Computed values

Task: estimate the LAK ΔSCF on r2SCAN geometries result for an O atom (neighbours Zn at 1.94 Å (which has 5 O), Ga at 2.00 Å (5 O), Zn at 2.05 Å (4 O), In at 2.11 Å (6 O); 2.43 Å from the defect) at interstitial H (charge -1; as H on metal; nearest metals Zn at 1.7 Å, Ga at 1.9 Å, In at 3.0 Å, In at 3.3 Å and Zn at 3.4 Å) in amorphous-phase InGaZnO₄ (remark: not checked against measurements; a learned potential made the glass; usually not the lowest form at this charge; without the cell's charged background, about 0.2 eV higher per unit of positive charge).
Answer: core-level O 1s binding-energy shift (relative to its element's mean in the defect-free film) -0.57 eV

Task: estimate the PBEsol ΔSCF on HSE06 geometries result for an O atom (bonded to 2 Hf at 2.01 to 2.12 Å and 1 Al at 2.04 Å; 2.3 Å from the defect's centre; 1.0 Å into the amorphous HfO2 from the interface) at an O vacancy (charge 0; 1.0 Å into the amorphous Al2O3 from the interface) in a stack of amorphous HfO₂ on an amorphous Al₂O₃ substrate (remark: atoms' shifts narrowly missed their lab check; one small model of the interface).
Answer: core-level O 1s binding-energy shift (relative to the same atom without the defect) 0.07 eV, initial-state part of the O 1s shift (relative to the same atom without the defect) 0.14 eV and final-state (screening) part of the O 1s shift (relative to the same atom without the defect) -0.07 eV